Calculated properties

Compound & Symmetry & Case & Theory & Remark & Result \\
\hline
baddeleyite (zirconium dioxide) & - & substitutional magnesium on the zirconium site paired with interstitial hydrogen, charge -1, atom: O with 1 H at 0.99 Å, 2 Zr at 2.16 to 2.26 Å, 1 Mg at 2.24 Å and 1 O at 2.62 Å, 1.0 Å from the defect & PBEsol ΔSCF on r²SCAN geometries & such values missed their lab check & O 1s BE shift referenced to the same crystallographic site in the pristine host 1.20 eV; O 1s core-level binding energy shift relative to the average over O sites in the perfect crystal 0.98 eV \\
amorphous SiO2 dried to 1.4 free OH per nm², with strained Si atoms exposed & - & reaction SiHCl3 → SiCl3* + H*, in-plane cell area 1.45 nm², pressure of the gas 10 Pa & transition-state theory on ωB97M-V//r²SCAN+rVV10 & r2SCAN+rVV10 missed its lab check on sticking probabilities; one patch of a glass that a learned potential made; the product can fall back, so it assumes a further step that takes 1 s; the slab has a lower form & common logarithm of the net per-site reaction rate in s⁻¹ at 150 °C, competition from other reactions ignored -3.0; common logarithm of the net per-site reaction rate in s⁻¹ at 250 °C, competition from other reactions ignored -2.5; common logarithm of the net per-site reaction rate in s⁻¹ at 350 °C, competition from other reactions ignored -2.2; common logarithm of the net per-site reaction rate in s⁻¹ at 450 °C, competition from other reactions ignored -2.4 \\
gas-phase reaction Rh(EtCp)(cod) → Rh(cod) + EtCp & - & cod: 1,5-cyclooctadiene & ωB97M(2)//PBE0-D3(BJ) & not checked against measurements; far from the other functionals & DH_298 (bond dissociation enthalpy) 435.2 kJ/mol \\
C8H6O4 dissolved in water & - & singlet, protonated at carboxyl O ×2; ligand, in any protonation state: phthalate & ωB97M-V/SMD//B3LYP-D4 with no outer waters & - & most negative donor-atom IAO charge -0.59 e; partial charge on the most positive H atom from intrinsic atomic orbital analysis 0.434 e \\
wurtzite Al0.67Sc0.33N with 16.7% Ga on the cation sublattice & - & (0001) film, -3% biaxial strain, one Al24Sc16Ga8N48 SQS, single-domain & DFT-r2SCAN & not checked against measurements & stiffness coefficient C11 332 GPa; stiffness coefficient C12 167 GPa; stiffness coefficient C13 136 GPa; stiffness coefficient C33 301 GPa; stiffness coefficient C44 74 GPa \\
wurtzite Al0.75Sc0.25N with 8.33% Ga on the cation sublattice & - & (0001) film, equibiaxial strain -3%, one SQS realization, cell contents Al32Sc12Ga4N48 & r²SCAN+rVV10 & not checked against measurements & c-axis longitudinal acoustic velocity with piezoelectric stiffening 9.73 km s⁻¹ \\
the gas-phase reaction Y(NiPr2)3 → YH(NiPr2)2 + iPrN=CMe2 & - & - & transition-state theory on PBE0-D3(BJ) & not checked against measurements; the saddle lies below the separated products & log10 k∞ (s⁻¹) at 200 °C 1.1; log10 k∞ (s⁻¹) at 300 °C 4.0; log10 k∞ (s⁻¹) at 400 °C 5.4 \\
free-standing (0001)-cut membrane of corundum-structured Al2O3 (R-3c) comprising 8 cationic layers & - & indexed using lattice parameters 4.8, 4.8 and 13.0 Å, applied biaxial strain of -2%, nothing adsorbed & r²SCAN+rVV10 & not checked against measurements & bulk stress σ_xx at the same strain (x along the 4.66 Å in-plane cell edge, tension positive) -13.17 GPa; transverse in-plane stress in an equally strained bulk crystal (⊥ to the cell's 4.66 Å side, tension taken as positive) -13.16 GPa; absolute in-plane shear stress of the equally strained bulk along the 4.66 Å lattice vector 0.01 GPa; surface stress f_xx (x along the 4.66 Å cell edge, tensile > 0) -4.62 N/m; surface stress τ transverse to the 4.66 Å unit-cell edge (τ > 0 tensile) -4.62 N/m; shear surface stress along the 4.66 Å cell edge (absolute value) 0.00 N/m \\
p(2×1)-O/Mo(110) (0.5 ML, threefold hollow) & - & surface Mo atom (bonded to 2 O and 10 Mo, and to C of the adsorbate; 1.0 Å below the adsorbate-free surface's top heavy atom) beside intact adsorbed tricarbonyl(1,3-cyclohexadiene)ruthenium, adsorbed at an areal density of 0.89/nm² & r²SCAN+rVV10 & at best metastable, as a reacted form is lower & shortest Mo–O bond length 2.07 Å; max. Mo-O bond distance 2.08 Å; length of the shortest molybdenum–molybdenum bond 2.60 Å; longest Mo-Mo bond distance 3.25 Å; surface–adsorbate Mo–C bond length 2.24 Å \\
O3 adsorbate on a clean GaAs(110) substrate & - & coverage 0.74 per nm², reacted: split into O2 (on As and Ga) and O (on Ga), 1 O-O bond opened & ωB97M-V//r²SCAN+rVV10 & the same calculation in r2SCAN+rVV10 missed its lab check; other products may be lower & energy change on reactive adsorption of the gas-phase molecule (negative if exothermic) -5.21 eV \\
the reaction Ti(CH3CH(CH3)O)4(g) + 3 SiH3Cl(g) → TiSi2(s) + SiHCl3(g) + 4 CH3C(CH3)O(g) + 6 H2(g) & - & - & ωB97M-V with measured sublimation enthalpies and rev-vdW-DF2's formation energy of the solid & this method missed its lab check & change in enthalpy on reaction, ΔH, at 298 K 3.86 eV \\
hexagonal Ni4LuB & P6/mmm, no. 191 & - & DFT-r2SCAN & not checked against measurements & (ρ₀λ)_a, constant mean free path 22.3 ×10⁻¹⁶ Ω m²; product of bulk resistivity and electron mean free path for current along c, with constant mean free path 8.93 ×10⁻¹⁶ Ω m²; direction-averaged ρ₀λ product (constant mean free path approximation) 14.9 ×10⁻¹⁶ Ω m² \\
the reaction Zr(MeCp)* → Zr* + (MeCp)* on Si-terminated ZrSi2(021) (axes c < a < b) & - & - & rev-vdW-DF2 & this method puts whole depositions too far uphill & surface reaction energy ΔE, each adsorbate in its own cell 1.82 eV \\
clean (100)-oriented TiN surface & - & (1-ethyl-1,4-cyclohexadiene)(ethylbenzene)ruthenium adsorbed on a full inhibitor layer of acetylacetone (enol) (bound by Hacac → C5H7O2* + ½ H2; 3.4 per nm²), A = 1.78 nm² per cell & optB88-vdW//r²SCAN+rVV10 & not checked against measurements & molecular adsorption energy (negative if bound) -0.89 eV \\
anatase TiO2 with 2 In for Ti and 2 interstitial Li in 8 formula units & - & lowest arrangement found, stress-free, space group P1, the ideal anatase cell's axes a ≤ b & r²SCAN+rVV10 & not checked against measurements & a 3.896 Å; b 3.944 Å; unit-cell dimension c 9.666 Å; V_f.u. 37.13 Å3; largest cell-angle deviation Δθ_max from 90° 0.7 deg \\
gaseous Sc(MeCp)2 & - & name: bis(methylcyclopentadienyl)scandium & r²SCAN-D4//ωB97X-D3(BJ) & not checked against measurements & vertical IE 5.08 eV; adiabatic ionization energy 4.98 eV \\
aqueous conversion of [Ni(C3H2O4)(OH)(H2O)3]⁻ (octahedral, triplet, ligand bound by 2 carboxyl O) to [Ni(C3H2O4)(OH)(H2O)2]⁻ (square pyramidal, triplet, ligand bound by 2 carboxyl O) & - & balanced by liquid water; ligand, in any protonation state: malonate & r²SCAN-D4/SMD//B3LYP-D4 with no outer waters & not checked against measurements & ΔG° at 25 °C 10.5 kJ/mol \\
Sn at the Σ5 (210)[001] symmetric tilt grain boundary in fcc Rh & - & substituting for Rh 1.9 Å from the boundary plane, one solute atom per 0.81 nm² & DFT-r2SCAN & this method missed its lab check & energy change on moving the solute from a substitutional site in bulk Rh to the segregation site -0.44 eV \\
amorphous oxide with a metal composition of In:Ga:Zn = 1:3:6 & - & Zn atom (bonded to 4 O at 1.90 to 2.08 Å), quenched, defect-free, sample ID 3 & LAK on r²SCAN geometries & such values missed their lab check; a learned potential made the glass & ⁶⁷Zn quadrupole coupling C_Q (eQV_zz/h) -16.5 MHz \\
L21 GaCu2Sc & - & after r2SCAN structural relaxation & r²SCAN+SOC & - & Fermi velocity averaged over the Fermi surface 6.88 ×10⁵ m/s \\
cubic boron nitride (BN) & F-43m, no. 216 & substitutional oxygen on the nitrogen site paired with a vacant nitrogen site, global-minimum configuration found for each charge state & DFT-HSE06 & the pair may not be bound; not checked against measurements & trap level E_t − E_v (0/2+) 3.04 eV; pressure dependence of the (+2/0) level above E_V, d(E_T − E_V)/dP -3 meV/GPa; d[E_C − ε(+2/0)]/dP 6 meV/GPa \\
c-silicon & - & interstitial yttrium, μ_tot(q = +1) = 2 μB, μ_tot(q = 0) = 3 μB & DFT-HSE06 & the spin is unsure; such energies were too low in their lab check & vertical emission energy for recombination of a conduction band electron with the defect in charge state +1 0.16 eV; E_opt (vertical), electron photoionization to the conduction band from charge 0 0.27 eV; vertical emission energy for radiative capture of a hole by the defect in charge state 0 0.87 eV; vertical valence-band-to-defect transition energy, initial charge +1 0.98 eV \\
gaseous CoBr(CO)3 & - & name: bromotricarbonylcobalt & r²SCAN-D4//ωB97X-D3(BJ) & a ground state's spin is unsure & singlet energy relative to the triplet (without ZPE) 0.21 eV \\
amorphous In-Ga-O with In:Ga = 1:2 & - & O atom (bonded to 1 In and 2 Ga; 2.91 Å from the defect) at interstitial H (charge -1; as a hydroxyl; nearest metals Ga at 2.5 Å, In at 2.6 Å, Ga at 2.6 Å, In at 2.8 Å and Ga at 2.9 Å) & DFT-r2SCAN & such values missed their lab check; a learned potential made the glass; metals trap two of the electrons, and in HSE06 such forms are almost never as stable as charge +1; includes a lasting rearrangement of the glass & oxygen-17 quadrupolar coupling C_Q 4.76 MHz; quadrupolar asymmetry 0.68 \\
aqueous [Ga(CH4N2O)(H2O)5]³⁺ ion & - & octahedral, singlet, ligand bound by 1 carbonyl O; ligand, in any protonation state: urea & B3LYP-D4/C-PCM with no outer waters & - & highest harmonic frequency 3789 cm-1 \\
niobium-doped 2H-MoSe2 (P63/mmc) at a doping level of 5.0×10²⁰ atoms/cm³ (3.12% Mo-site substitution) & - & bulk layered material, ordered neutral dopants, lattice constants fixed at pristine r2SCAN+rVV10 values, SOC neglected & TASK on r²SCAN+rVV10 geometries & the same calculation in HSE06 missed its lab check & theoretical E_g(charged) − E_g(neutral) for the undoped host with as many holes in jellium 0.005 eV \\
the aqueous cleavage of the In-O bond of In(OH)F(H2O)-OIn(OH)2(H2O) (a cluster model of In2O3) by H2O2 (keeping its O-O bond) & - & 3 further explicit waters, etchant at 1 mol/L, a path on which the metal first binds the new group & ωB97M-V/SMD//B3LYP-D4 & this method missed its lab check; includes the metal's uptake of water; the metal may hold too few waters; forms with a further bridge, which can be much lower, were left out & E_elec(RC) rel. to isolated reactants -119.7 kJ/mol; ΔE‡_el (separated reactants → TS1, In-O bond formation) -82.8 kJ/mol; electronic energy of INT1 (scissile bond intact, new group other than water bound to the metal) relative to the isolated reactants -108.6 kJ/mol; E_el(TS2, H transfer) − E_el(separated reactants) -100.9 kJ/mol; ΔE_elec (separated reactants → Int2, bond intact, new metal-bound group other than H2O) -123.4 kJ/mol; ΔE_el(TS3, In–O cleavage + H transfer) vs. separated reactants -65.8 kJ/mol \\
gaseous Nb(SH)2⁺ & - & triplet, cation of: bis(sulfanyl)niobium & ωB97X-D3(BJ) & - & zero-point energy 0.480 eV; lowest harmonic vibrational wavenumber 63 cm-1; highest harmonic frequency 2706 cm-1 \\
monoclinic hafnia & P21/c, no. 14 & interstitial carbon, net magnetization 0 μB (q = 0), 1 μB (q = -1), metastable geometry for q = 0 & DFT-HSE06 & one charge is never the lowest (negative U) & trap level E_t − E_v (1-/0) 3.75 eV; trap depth E_c − E_t (1-/0) 1.97 eV \\
e + Sr(OH)2 → OH + Sr(OH)+ + 2e (dissociative ionization, gas phase) & - & - & B2GP-PLYP-D3(BJ)//ωB97X-D3(BJ) & not checked against measurements & 0 K thermochemical limit for the reaction 9.52 eV \\
amorphous oxide with a metal composition of In:Ga:Zn = 4:2:3 & - & O atom (bonded to 1 In and 3 Zn; 3.87 Å from the defect) at an O vacancy holding one H (charge +1; as H on metal; the missing O was bonded to 1 In, 1 Ga and 1 Zn; nearest metals Ga at 1.8 Å, In at 2.1 Å, Zn at 2.4 Å, In at 3.2 Å and Zn at 3.3 Å) & LAK on r²SCAN geometries & such values missed their lab check; a learned potential made the glass; the sign means little, as η is near 1 & oxygen-17 quadrupolar coupling C_Q 1.64 MHz \\
C-type lanthana & - & substitutional silicon on the lanthanum site, Wyckoff position 24d, coordinated by 6 O at an average distance of 2.45 Å & DD-RSH-CAM & this charge state isn't settled & r_min(Si–O), charge state q = +1 1.66 Å; distance of the Si atom from the lattice site, charge +1 0.39 Å; r_min(Si–O), charge state q = -1 1.72 Å; distance of the Si atom from the lattice site, charge -1 0.82 Å \\